DFT results

trigonal Pd2Hf2Te7Cl (space group P-3m1, trigonal), middle impurity pair by rVV10 (remark: doubtful) => energy of the pair relative to the two isolated defects 0.823 eV
monoclinic Hf14SrSi9 (space group Cm, monoclinic), dopants close together by r²SCAN (remark: doubtful) => energy of the pair relative to the two isolated defects -0.479 eV
triclinic Mg7PTe8 (space group P1, triclinic), middle impurity pair by PBEsol+SOC (remark: doubtful: it includes the strain energy of another functional's geometry) => energy of the pair relative to the two isolated defects -0.880 eV
Nb2Pt2S7Br (space group P3m1), middle pair by HSE06+D3(BJ) (remark: doubtful: it includes the strain energy of another functional's geometry) => energy of the pair relative to the two isolated defects 1.105 eV
triclinic Nb7B6S (space group P-1, triclinic), dopants close together by HSE (remark: doubtful: it includes the strain energy of another functional's geometry) => energy of the pair relative to the two isolated defects 0.081 eV
triclinic AlSi6CGe6 (space group P1, triclinic), dopants close together by GFN1-xTB (tight binding) => energy of the pair relative to the two isolated defects -0.104 eV
monoclinic ordered Ag2Cu2TiSe0.5S3.5 (space group Cm, monoclinic), well-separated dopants by r²SCAN => energy of the pair relative to the two isolated defects -0.004 eV
rhombohedral Hf9Se2S16 (space group R3m, rhombohedral), well-separated dopants by rVV10 => energy of the pair relative to the two isolated defects -0.006 eV
Hf15Te10Br2 (space group Cm), middle pair by r2SCAN+rVV10 (remark: doubtful: it includes the strain energy of another functional's geometry) => energy of the pair relative to the two isolated defects -0.019 eV
trigonal Ga4BiTi7N4 (space group P-3m1, trigonal), well-separated dopants by HSE12s (remark: doubtful: it includes the strain energy of another functional's geometry) => energy of the pair relative to the two isolated defects 0.115 eV
Bi8Se5Cl (space group R3m), middle pair by rSCAN (remark: doubtful: it includes the strain energy of another functional's geometry) => energy of the pair relative to the two isolated defects 0.432 eV
Zn2Pt16Si9 (space group Cm), middle pair by GGA-PBEsol (remark: doubtful) => energy of the pair relative to the two isolated defects 0.373 eV
triclinic Sr2Ba4O5N (space group P1, triclinic), middle impurity pair by r²SCAN (remark: doubtful: it includes the strain energy of another functional's geometry) => energy of the pair relative to the two isolated defects 0.075 eV
trigonal ordered Hf0.25Zr1.75S (space group P-3m1, trigonal), middle impurity pair by MACE-MPA-0 (machine-learned potential) => energy of the pair relative to the two isolated defects 0.012 eV
triclinic Ga22Li2Ge3 (space group P1, triclinic), middle impurity pair by PET-OMat-S (machine-learned potential) (remark: doubtful: the cells may differ in a second way, such as a distortion that only some of them made, so their differences needn't come from the stated change) => energy of the pair relative to the two isolated defects -0.550 eV
triclinic Al6Ga9P3As10Te2 (space group P1, triclinic), dopants close together by PBEsol+D3(BJ) (remark: doubtful: it includes the strain energy of another functional's geometry) => energy of the pair relative to the two isolated defects 0.083 eV
triclinic Nb2Ag5ZnS8 (space group P1, triclinic), dopants close together by r2SCAN+D3(BJ)-ATM (remark: doubtful: it includes the strain energy of another functional's geometry) => energy of the pair relative to the two isolated defects 0.102 eV
CaLa13Zr2 (space group Amm2), close pair by HSEsol (remark: doubtful: it includes the strain energy of another functional's geometry) => energy of the pair relative to the two isolated defects -0.183 eV
triclinic InNi3RuSi7 (space group P1, triclinic), dopants close together by rev-vdW-DF2 (remark: doubtful: it includes the strain energy of another functional's geometry) => energy of the pair relative to the two isolated defects -0.311 eV
tetragonal Cu4Pd11AgB2 (space group P4/mmm, tetragonal), middle impurity pair by GGA-PBEsol (remark: doubtful) => energy of the pair relative to the two isolated defects 0.158 eV
Pd8Te7Cl (space group Pmm2), middle pair by GGA-PBEsol (remark: doubtful: the cell's symmetry or starting geometry may have kept it from a lower structure) => energy of the pair relative to the two isolated defects 0.162 eV
triclinic Al21Si2P10As9 (space group P1, triclinic), dopants close together by r²SCAN (remark: doubtful) => energy of the pair relative to the two isolated defects -0.604 eV
triclinic BiRh9P5 (space group P1, triclinic), dopants close together by CHGNet 0.3.0 (machine-learned potential) (remark: doubtful: it relaxed to a cell whose proportions differ from the given one's by over 8%) => energy of the pair relative to the two isolated defects 0.175 eV
Ta2PTe7I2 (space group P1), far pair by LDA (remark: doubtful: it includes the strain energy of another functional's geometry) => energy of the pair relative to the two isolated defects -0.312 eV
triclinic Mo13Ti13Si2C24 (space group P1, triclinic), well-separated dopants by GGA-PBEsol (remark: doubtful: the reference from which the result counts may be unsound) => energy of the pair relative to the two isolated defects -1.553 eV
monoclinic Ta6Y3ON11 (space group Cm, monoclinic), well-separated dopants by GGA-PBEsol (remark: doubtful: the reference from which the result counts may be unsound) => energy of the pair relative to the two isolated defects 1.039 eV
triclinic Zr3Ca3Te3S2O16 (space group P1, triclinic), dopants close together by vdW-DF3-opt1 (remark: doubtful: it includes the strain energy of another functional's geometry) => energy of the pair relative to the two isolated defects 0.212 eV
tetragonal Ag25Ge2 (space group I4/mmm, tetragonal), middle impurity pair by HSE (remark: doubtful: it includes the strain energy of another functional's geometry) => energy of the pair relative to the two isolated defects 0.184 eV
tetragonal Re2Zr13Te12 (space group I4, tetragonal), middle impurity pair by HSE (remark: doubtful: it includes the strain energy of another functional's geometry) => energy of the pair relative to the two isolated defects -0.248 eV
Ga2Al10SiAs5Sb6 (space group Cm), close pair by r²SCAN (remark: doubtful: the reference from which the result counts may be unsound) => energy of the pair relative to the two isolated defects -0.046 eV
monoclinic Ga5TiIn3Sb9 (space group Cc, monoclinic), well-separated dopants by MACE-MPA-0+D3(BJ) (machine-learned potential) => energy of the pair relative to the two isolated defects -0.002 eV
monoclinic Mg12B23C (space group C2/m, monoclinic), dopants close together by HSE (remark: doubtful: it includes the strain energy of another functional's geometry) => energy of the pair relative to the two isolated defects 0.563 eV